Compound	Space group	Case	experiment	Method	Remark	Surface energy γ [J/m2]
M'-type O<sub>4</sub>TaY	-	(0 1 0) slab, 5.4 Å film	-	SevenNet-0 (machine-learned potential)	-	0.57
AlSb	-	(1 1 0) slab, 10.9 Å film	-	DFT (PBE)	-	0.55
HfPtSi<sub>2</sub>	Pmn2<sub>1</sub>, no. 31	(1 0 0) slab, 6.2 Å film	-	DFT (PBE)	-	1.11
corundum-type In<sub>2</sub>O<sub>3</sub>	R-3c, no. 167	(0001) slab, 4.9 Å film	-	DFT (PBEsol)	-	1.25
NaLaO2	I41/amd	(110) surface, 5.1 Å film	-	CHGNet 0.3.0 (machine-learned potential)	-	0.97
CSi3	P3m1	(11-20) surface, 6.8 Å film	-	PW91	doubtful: it includes the strain energy of another functional's geometry	0.69
TlBi2	P6/mmm	(11-20) surface, 11.5 Å film	-	r2SCAN meta-GGA	doubtful: it includes the strain energy of another functional's geometry	0.21
AlB<sub>2</sub>Re<sub>2</sub>	Cmmm, no. 65	(1 1 0) slab, 11.7 Å film	-	MACE-MPA-0 (machine-learned potential)	-	2.57
AsGa<sub>6</sub>P<sub>3</sub>Sb<sub>2</sub>	C2, no. 5	(1 0 0) slab, 18.4 Å film	-	r2SCAN meta-GGA	-	0.62
AlCo	P-6m2, no. 187	(11-20) slab, 5.4 Å film	-	DFT (PBEsol)	-	2.21
Au	-	(1 1 1) slab, 11.8 Å film	Au (Fm-3m): mean surface energy = 1.39 J/m² (polycrystal)	DFT (PBEsol)	-	1.01
AlGaInP<sub>3</sub>	Imm2, no. 44	(0 1 0) slab, 4.0 Å film	-	optB88-vdW	doubtful: it includes the strain energy of another functional's geometry	0.77
CGe<sub>2</sub>Si	R3m, no. 160	(11-20) slab, 8.8 Å film	-	rSCAN	doubtful: it includes the strain energy of another functional's geometry	1.00
Pb<sub>2</sub>SSe	P4/mmm, no. 123	(1 1 0) slab, 6.1 Å film	-	revPBE	doubtful: it includes the strain energy of another functional's geometry	0.10
GeRe<sub>2</sub>Si	P2<sub>1</sub>, no. 4	(0 0 1) slab, 9.7 Å film	-	r2SCAN meta-GGA	doubtful: it includes the strain energy of another functional's geometry	2.25
hcp Sr	-	(10-10) slab, 7.2 Å film	-	PET-OMat-S (machine-learned potential)	-	0.28